| formula | space group | case | theory | remark | substitution energy [eV] |
|---|---|---|---|---|---|
| Mg4 Zn3 | R-3 | copper atom occupying a magnesium lattice site (next to 8 Mg and 6 Zn), 1 in 16 | DFT (LDA) | doubtful: it includes the strain energy of another functional's geometry | -0.26 |
| Cu1 Ta1 Zn2 | P4mm | mercury atom occupying a zinc lattice site (next to 4 Ta and 8 Zn), 1 in 16 | hybrid DFT (HSE06) | - | 0.53 |